Calculated properties

* Li2 Pb1 Pt1 Sr1 (space group I4mm): MACE-MPA-0 (machine-learned potential) lowest optical phonon at the zone centre (negative if imaginary) 56.16 cm⁻¹
* As1 Ga4 In1 Sb4 (space group R3m): DFT-r2SCAN formation energy -0.23 eV/atom
* As2 Ga1 In2 Sb1 (space group P-3m1): PBEsol+D3 (remark: doubtful: it includes the strain energy of another functional's geometry) formation energy -0.04 eV/atom
* Cu2 P2 Zr1 (space group P-3m1), [0001] axis strained uniaxially by +4.5%: PET-OMat-S (machine-learned potential) energy relative to the unstrained cell 13.58 meV/atom, uniaxial stress, positive in tension 6.303 GPa
* Au1 Cs1 F6 (space group R-3): r²SCAN+D3(BJ)-ATM volume 17.4 Å³/atom
* MgCd2HgTe4 (space group I-42m): PET-OMAD-S (machine-learned potential) elastic constant C44 16.19 GPa, Poisson's ratio (Hill average) 0.369, longitudinal speed of sound in a polycrystal 3.002 km/s, transverse speed of sound in a polycrystal 1.369 km/s, elastic Debye temperature 141.6 K
* Fr2MnCdBrCl5 (space group Cm): DFT-HSE06 formation energy -1.70 eV/atom
* Au1 Sb1 Te1 (space group C2/c): B3PW91 theoretical band gap 0.98 eV
* Al1 Sn1 Zr4 (space group I422): DFT-PBEsol phonon-limited resistivity at 300 K 43.4 μΩ cm
* Cd6 Hf1 O8 (space group Fm-3m): HLE16 mean electronic relative permittivity 4.099, long-wavelength refractive index (mean over directions) 2.025, birefringence (extraordinary less ordinary index) 0.000
* Al1 Ca1 In1 S4 (space group Cmcm): mTASK mean electron effective mass 0.40 m_e
* S7 Se3 Sn3 Ti2 (space group P3m1): PET-OMAD-S+D3(BJ) (machine-learned potential) shear modulus (Hill average) 29.42 GPa, Young's modulus (Hill average) 73.15 GPa, elastic constant C11 133.4 GPa, elastic constant C12 37.81 GPa, elastic constant C13 19.48 GPa, elastic constant C33 54.12 GPa
* Ba1 Ni1 O2 (space group Cmcm): rigid-ion Morse (force field) (remark: doubtful: it relaxed to a cell whose proportions differ from the given one's by over 8%) lowest optical phonon at the zone centre (negative if imaginary) 52.64 cm⁻¹
* Fe5 Sn1 (space group P-3m1): DFT-HSE06 volume 13.8 Å³/atom
* Au1 Ni2 Pb1 (space group P4/mmm): DFT-PBEsol bulk modulus 152 GPa
* VPd3Cu2 (space group P4/mmm): PET-MAD-S 1.6 (machine-learned potential) formation energy -0.19 eV/atom
* Bi2 Br1 I3 P2 Te4 (space group Cm): r²SCAN+D3(BJ) volume 34.4 Å³/atom
* Ba7SrSi16 (space group Pm): DFT-PBEsol bulk modulus 36 GPa
* Al6 As5 Sb1 (space group P-4m2): DFT-PBEsol volume 23.9 Å³/atom
* Ga1 Ru1 V1 (space group I4mm): AM05 density of states within about 0.2 eV of the Fermi level 0.500 states/eV per atom, mean Fermi velocity 3.333 10⁵ m/s, Drude plasma energy (mean over directions) 3.477 eV, Drude plasma energy (in the basal plane) 3.624 eV, Drude plasma energy (along c) 3.163 eV, resistivity times mean free path, ρλ (mean over directions) 15.89 10⁻¹⁶ Ω m²
* Ba2 F6 Zn1 (space group P-3m1), [0001] axis strained uniaxially by +0.75%: DFT-r2SCAN volume 14.5 Å³/atom
* HfPbGe2O8 (space group P2/m): DFT-PBEsol hole mass (harmonic mean over directions) 1.587 m_e, shear modulus (Hill average) 89.17 GPa, Young's modulus (Hill average) 232.6 GPa, Poisson's ratio (Hill average) 0.304, longitudinal speed of sound in a polycrystal 6.279 km/s
* C1 N1 Nb1 Ti1 (space group R-3m): DFT-HSE06 (remark: doubtful: it includes the strain energy of another functional's geometry) formation energy -1.18 eV/atom
* Y8Si5C (space group I-4), -1.2% biaxial strain in the (001) plane: DFT-PBEsol lowest optical phonon at the zone centre (negative if imaginary) -56.65 cm⁻¹